Simulation summary

Formula  Space group  Method  Result
trigonal Ac7Ca14I28NP6  P3, No. 143  DFT (r2SCAN)  energy of formation -1.78 eV/atom
rhombohedral Ca2Ni17  R-3m, No. 166  DFT (r2SCAN)  volume 12.3 Å³/atom